First-principles data

r2SCAN predicts that Al_{Ge} (next to 3 Ir) in Mg4IrRhGe2 [P-6m2] (1 out of 8) has a N(E) within ~0.4 eV of EF of 0.328 states/eV per atom.

r2SCAN gives Zn_{Ni} (next to 3 Ga, 1 La, 3 Ni and 3 Y) in LaYNi4Ga2 [P-6m2] (1 out of 16) a N(E) within ~0.4 eV of EF of 0.613 states/eV per atom.

BEEF-vdW gives Ca2LaYAl4Si4 [C2/m] a N(E) within ~0.4 eV of EF of 0.424 states/eV per atom.

PBEsol predicts that Vac_{C}× (next to 3 Cr and 3 Ti) in Ti2V2CrC5 [R3m] (40 atoms/cell) has a N(E) within ~0.4 eV of EF of 0.492 states/eV per atom, a spin polarization near the Fermi level of 5.92 %, a total magnetic moment per cell of 0.464 μ_B and a highest spin moment of any atom of 0.794 μ_B.